DFT results

[rev-vdW-DF2] Mg4Ac4Ge4IBr3 (space group Pm): density = 5.487 g/cm³, mean distance to the nearest neighbour = 2.984 Å, lattice constant a = 7.895 Å, lattice constant b = 4.560 Å, lattice constant c = 14.22 Å, β of the conventional cell = 100.7 °
[PET-OMat-S (machine-learned potential)] tetragonal Ni4Cu5 (space group No. 139), (110)-oriented surface, 10.5 Å film: surface energy = 2.2 J/m²
[r2SCAN+D3(BJ)] CdHg3O4 (space group Pm): hole mass (harmonic mean over directions) = 1.153 m_e, median energy of the optical transitions = 5.069 eV
[r2SCAN+D3(BJ)-ATM] tetragonal In4BiTe2 (space group No. 141), P replacing Te (P_Te), 1 in 8: substitution energy = 0.7 eV
[DFT (r2SCAN)] rhombohedral TiCu3Ni2 (space group No. 160): density of states within about 0.4 eV of the Fermi level = 0.632 states/eV per atom, shear modulus (Hill average) = 73.63 GPa, Young's modulus (Hill average) = 194.4 GPa, energy of mixing from TiCu5 and TiNi5 in the F-43m structure = 12.25 meV/atom, Poisson's ratio (Hill average) = 0.320, longitudinal speed of sound in a polycrystal = 5.820 km/s
[MACE-MPA-0 (machine-learned potential)] monoclinic Sc2TiZnN (space group No. 10), In replacing Zn (In_Zn), 1 in 6: substitution energy = -0.6 eV
[hybrid DFT (HSE06)] Y2Ge (space group P31m), As substituting for Ge (site 2 of 2), 1 in 9: density of states within about 0.4 eV of the Fermi level = 0.857 states/eV per atom
[DFT (r2SCAN)] Ce2Pd2Pb (space group P4/mbm), (100) surface, 11.7 Å film: surface energy = 1.3 J/m²
[rMS-RPBEl] rhombohedral AgGaTe2 (silver gallium ditelluride) (space group No. 160), (11-20)-oriented surface, 11.1 Å film (remark: doubtful: it includes the strain energy of another functional's geometry): surface energy = 0.0 J/m²
[AM05] W4AlIn3O16 (space group P-1) (remark: doubtful: it includes the strain energy of another functional's geometry): energy of mixing from WAlO4 and WInO4 in the I41/a structure = 31.87 meV/atom
[DFT (r2SCAN)] rhombohedral Rb2MnHgCl6 (space group No. 148) (remark: not the ground state): volume = 27 Å³ per atom
[r2SCAN+rVV10] Sc2CS (space group P63/mmc), (11-20) surface, 6.8 Å film: surface energy = 1.9 J/m²
[DFT (PBEsol)] Heusler Co2MnGa (space group No. 225), Cr replacing Mn (Cr_Mn), 1 in 8: density of states within about 0.4 eV of the Fermi level = 0.733 states/eV per atom, spin polarisation near the Fermi level = 63.36 %, net spin moment of the cell = 31.5 μB, largest spin moment on one atom = 2.682 μB
[DFT (PBEsol)] cubic Ru3Sn7 (space group No. 229), Pd replacing Ru (Pd_Ru), 1 in 12: substitution energy = -0.9 eV
[DFT (PBEsol)] LaAt3, I substituting for At (2-fold site) in a sheet, 1 in 24: computed widest gap near the Fermi level = 1.724 eV, computed gap between filled and empty levels = 1.724 eV
[r2SCAN+rVV10] rhombohedral CoCu5Sn6 (space group No. 148), Mn replacing Cu (Mn_Cu) (site 1 of 3), 1 in 20: density of states within about 0.4 eV of the Fermi level = 0.423 states/eV per atom, largest spin moment on one atom = 3.511 μB